Calculated properties

zinc-blende CdTe (F-43m, cubic)
functional: AFQMC
bulk modulus: 46 GPa
lab value: bulk modulus 42 GPa (zincblende)

triclinic Sr$_{2}$Al$_{2}$Si$_{2}$P$_{3}$N$_{3}$ (P1, triclinic)
functional: PET-OMAD-S (machine-learned potential)
bulk modulus: 104 GPa

trigonal TaNbV$_{2}$C$_{2}$ (tantalum niobium vanadium carbide) (P3m1, trigonal)
functional: MACE-MPA-0 (machine-learned potential)
bulk modulus: 238 GPa

hexagonal Zr$_{4}$GeC$_{2}$P (P-6m2, hexagonal)
functional: PET-OMAD-S (machine-learned potential)
bulk modulus: 152 GPa